First-principles data

HfZrO₄ in No. 7, complex formed by a vacant O site and H at an interstitial site (Va(O)–Hᵢ), polar ortho. phase, Hf and Zr (001) planes stacked alternately, O site of coordination number 4, net charge -1, C1 defect symmetry / RPBE at r2SCAN's lattice / H-Hf bond distance at the defect site 1.977 Å
the aqueous cleavage of the Si-O bond of SiF3-OSiF3 (a cluster model of SiO2) by F⁻, 3 further explicit waters, etchant at 1 mol/L, associative path / ωB97M-V/SMD//B3LYP-D4 (remark: this method missed its lab check) / electronic energy of adduct IM1 with respect to the separated reactants -123.8 kJ mol⁻¹ / ΔEel(TS2, Si–O formation) vs. separated reactants -114.8 kJ mol⁻¹ / electronic energy ΔE of intermediate 2 (adduct) referenced to the free reactants -149.7 kJ mol⁻¹ / electronic energy of the third transition state relative to the separated reactants (Si-O breaks and 3 H transfers) -102.4 kJ/mol / electronic energy of the post-reactive complex measured from the reactants at infinite separation -126.2 kJ mol⁻¹
Nb in No. 229 / r²SCAN (remark: not checked against measurements) / ballistic conductance per cross-sectional area of the bulk crystal for [11̄1̄] transport at room temperature 1.85 ×10¹⁵ S/m²
gas-phase reaction GeF3Cl → GeF3 + Cl / ωB97M(2)//PBE0-D3(BJ) / bond dissociation enthalpy, ΔH_298 392.3 kJ mol⁻¹
F-terminated amorphous HfO₂ (6.7 F nm⁻²), reaction aniline → NHPh* + H* (by N-H scission), lateral cell area 1.19 nm², under 10 Pa of gas / transition-state theory on optB88-vdW//r2SCAN+rVV10 (remark: r2SCAN+rVV10 missed its lab check on sticking probabilities; includes a rearrangement of the surface; one patch of a glass that a learned potential made; the slab has a lower form; with estimated vibrations) / activation energy of the reaction from the adsorbed state, from the local Arrhenius slope at 250 °C 1.22 eV / log10 of the forward rate constant from the adsorbed state (s⁻¹) at 250 °C 0.8 / log10 of the forward turnover frequency in s⁻¹ at 250 °C, neglecting the reverse reaction 0.5
the aqueous cleavage of the Si-N bond of Si(NH2)3-NHCH3 (a cluster model of SiCN) by water (helped by H3PO4), 3 further explicit waters, etchant at 1 mol/L, associative path / r2SCAN-D4/SMD//B3LYP-D4 (remark: this method missed its lab check) / relative Gibbs energy of the pre-reactive complex (25 °C, separated reactants as zero) -36.0 kJ mol⁻¹ / activation free energy from the separated reactants to the first transition state (Si–O bond formation) at 25 °C -9.5 kJ mol⁻¹ / free-energy difference at 25 °C (first intermediate, an adduct, minus separated reactants) -43.2 kJ mol⁻¹ / TS2 free energy vs. free reactants (2 H transfers, 25 °C) -43.2 kJ mol⁻¹ / second-intermediate free energy referenced to the free reactants (adduct, 25 °C) -96.0 kJ mol⁻¹ / G_rel of the 3rd TS (Si-N bond-breaking step, T = 25 °C, zero at isolated reactants) -51.4 kJ mol⁻¹
monoclinic ZrO₂ in No. 14, N substituting for O (NO), threefold-coordinated O site, -1 charge state / PBEsol / smallest eigenvalue of the on-site force-constant matrix of N 4.2 eV/Å² / middle eigenvalue of the on-site force-constant matrix of N 17.1 eV/Å² / on-site force constant of N along the stiffest direction 31.9 eV/Å²
reaction Rh(Cp)* → Rh* + (Cp)* on Rh(211) / RPBE//rev-vdW-DF2 / intrinsic activation energy of the surface step, from the adsorbed reactant 0.58 eV